First-principles data

HISS gives V_O with added N near the a-HfO2/a-In2O3 interface (a-HfO2 side of interface 1, d = 5.4 Å) (remark: one site in one model; a metastable level in HSE06; the defect moves or rebonds away from this site; includes a wider rearrangement of the stack; an unsure charge correction; the same calculation in HSE06 missed its lab check) an ε(+4/+3) − E_VBM, a-In2O3 of 2.48 eV.